Within DFT (r2SCAN), ScZr₃Sn (space group P-1, No. 2) is found to have an elastic constant C24 of 3.1 GPa, an elastic constant C25 of 7.0 GPa, an elastic constant C26 of 4.9 GPa, an elastic constant C34 of -7.3 GPa, an elastic constant C35 of 1.3 GPa and an elastic constant C36 of -5.0 GPa.